Computed values

GGA-PBEsol gives a neutral vacancy on the vanadium sublattice in ScZnVO4 (Imma, #74) (supercell size: 28 atoms) a density of states within about 0.4 eV of the Fermi level of 0.303 states/eV per atom, a spin polarisation near the Fermi level of 90.79 % and a net spin moment of the cell of 3 μB.
HISS predicts that Nb2Rh(101) surface (I4/mcm, #140) (10.0 Å thick) has a calculated band gap of 0.0 eV.
r²SCAN gives AgCu2 (I4/mmm, #139) a lattice constant a of 2.746 Å, a lattice constant c of 10.69 Å, a density of 9.682 g/cm³, a mean distance to the nearest neighbour of 2.560 Å and a shortest distance between two atoms of 2.481 Å.
GGA-PBEsol predicts that a neutral vacancy on the lithium sublattice in a sheet of LiZnCl3 (relative to the pure elements, supercell of 40 atoms) has a formation energy of 4.9 eV.
r2SCAN+SOC predicts that LuIrSn(10-10) surface (P-62m, #189) (19.3 Å thick) (remark: doubtful) has a density of states within about 0.2 eV of the Fermi level of 0.592 states/eV per atom.
HSE gives the (100) surface of Ti2PtNi2 (P4/mbm) (6.7 Å film) (remark: doubtful: it includes the strain energy of another functional's geometry) a surface energy of 2.4 J/m2.
HSE gives arsenic-site gallium in Ba2Au2SnAs (P-6m2, #187) (sublattice concentration 1/4) (remark: doubtful) a substitution energy of 1.3 eV.
GGA-PBEsol gives Sr4Ta2PN5 (P1, #1) (pair in the close arrangement) an interaction energy of the pair (negative for attraction) of -0.570 eV.
r²SCAN predicts that Zn6S5Se(10-10) surface (P31m, #157) (5.7 Å thick) has a calculated smallest direct gap of 3.188 eV.
r2SCAN+D3(BJ) predicts that a two-dimensional crystal of HfZr2TiS8 has a calculated widest gap near the Fermi level of 1.013 eV and a calculated gap between filled and empty levels of 1.013 eV.
GGA-PBEsol predicts that the (101) surface of Ba4SnP (P4/mmm) (18.2 Å film) has a surface energy of 0.4 J/m2.
r²SCAN gives a neutral Sb-on-Te antisite (site 1 of 2) in Y6Si2SbTe3 (P-1) (36-atom cell) a mean outward shift of the defect site's first shell of neighbours of -0.050 Å and a largest shift of a host atom of 0.058 Å.
r²SCAN gives a neutral vacancy on the zinc sublattice (next to 2 Sc, 4 Y and 8 Zn) in YScZn6 (P4/mmm, #123) (supercell size: 32 atoms) a mean outward shift of the defect site's first shell of neighbours of -0.018 Å and a largest shift of a host atom of 0.111 Å.
MACE-MPA-0 (machine-learned potential) predicts that gallium-site zinc (site 2 of 2) in AgGa2Se4 (I-4, #82) (sublattice concentration 1/10) has a substitution energy of 1.0 eV.
r²SCAN gives K4Ca4As3P (I4mm) a volume of 33 Å³/atom.
HSE gives Li2O(001) surface (P42/mnm, #136) (9.2 Å thick) a mean distance to the nearest neighbour of 1.824 Å, a distance between the film's outermost nuclei of 7.476 Å and a shortest distance between two atoms of 1.741 Å.
HSE gives the (110) surface of Sc2IrCo (Fm-3m) (4.4 Å film) a density of states within about 0.2 eV of the Fermi level of 0.618 states/eV per atom, a spin polarisation near the Fermi level of -5.54 % and a largest spin moment on one atom of 1.849 μB.
r²SCAN gives cesium-site barium in CsTcCl6 (R-3m, #166) (sublattice concentration 1/4) a lattice constant a of 6.637 Å, a lattice constant c of 18.19 Å, a mean distance from the doped site to its 12 nearest neighbours of 3.668 Å and a change in volume per atom of -3.384 %.
GGA-PBEsol predicts that a (10-10) film of Y2Pt4InAl (about 8 Å thick, with Ni for the outermost Pt) has a mean distance to the nearest neighbour of 2.518 Å, a height between the outermost atoms of 5.765 Å and a distance from a replaced site to the nearest atom of the rest of the film of 2.446 Å.
BEEF-vdW gives ferroelectric LiTaO3 (R3c) a calculated widest gap near the Fermi level of 3.876 eV and a calculated gap between filled and empty levels of 3.876 eV. Experimentally, it has a band gap of 4.7 eV.
optB88-vdW gives Zr2IrZn(010) surface (P21/m, #11) (6.5 Å thick) a density of states within about 0.2 eV of the Fermi level of 0.788 states/eV per atom.
vdW-DF2 gives Y3NiIn3Sn2(10-10) surface (P-62m, #189) (13.0 Å thick) (remark: doubtful: it includes the strain energy of another functional's geometry) a surface energy of 0.5 J/m2.
GGA-PBEsol gives chromium-site indium in VW4CrN6 (P3m1, #156) (sublattice concentration 1/4) a lattice constant a of 2.824 Å, a lattice constant c of 16.89 Å and a change in volume per atom of 2.922 %.
r²SCAN gives Pd5Cu2Sb(100) surface (I4/mmm, #139) (6.1 Å thick) a mean distance to the nearest neighbour of 2.598 Å, a distance between the film's outermost nuclei of 4.125 Å and a shortest distance between two atoms of 2.515 Å.